First-principles data

With MACE-MPA-0 (machine-learned potential), we obtain for Ca3Au2AgTl3 (P-62m) (+1.5% biaxial strain in the (0001) plane) an energy relative to the unstrained cell of 1.716 meV/atom and a mean in-plane stress, positive in tension of 0.734 GPa.
With DFT-r2SCAN, we obtain for Sr2CoCuP2 (P-6m2, no. 187) an energy of formation of -0.79 eV/atom.
With DFT-PBEsol, we obtain for Hf2PtNiSi2 (R3m, no. 160) a bulk modulus of 169 GPa.
With AM05, we obtain for LuZrN2 (P4/mmm) an elastic constant C13 of 89.93 GPa, an elastic constant C33 of 502.5 GPa, an elastic constant C44 of 155.4 GPa, a Poisson's ratio (Hill average) of 0.198, a longitudinal speed of sound in a polycrystal of 6.782 km/s and a transverse speed of sound in a polycrystal of 4.163 km/s.
With PBEsol+DMFT, we obtain for VTi2Pt2S10 (P-3m1) (on the lattice of VSn2Pt2S10) a calculated band gap of 0.00 eV.
Calculations on V3CoNi2Si3 (P3m1, no. 156) with TPSS (remark: doubtful: it includes the strain energy of another functional's geometry) yield an energy of formation of -0.05 eV/atom.
Calculations on Ir7Pd2 (P-62m, no. 189) with PBEsol+DMFT yield a largest lasting moment of a d shell in the paramagnet of 0.054 μB, a largest instantaneous moment of a d shell of 0.837 μB and a mass enhancement of the quasiparticles of 1.019.
Calculations on Fe4CoAl2 (R-3m, no. 166) (pressurized to 6 GPa) with DFT (LDA) yield a calculated band gap of 0.00 eV.
Calculations on SnGe (Pmma) with DFT-PBEsol yield a bulk modulus of 52 GPa.
Calculations on B2 PdIn (+3.6% biaxial strain parallel to (110)) with GAM (remark: doubtful) yield a mean Fermi velocity of 9.835 10⁵ m/s.
With DFT-HSE06, we obtain for PbSnMgTe3 (Imm2, no. 44) (remark: doubtful: it includes the strain energy of another functional's geometry) an energy of formation of -0.54 eV/atom.
Calculations on B4NPAs2 (P-4m2, no. 115) with WC yield a volume of 11.2 Å³/atom.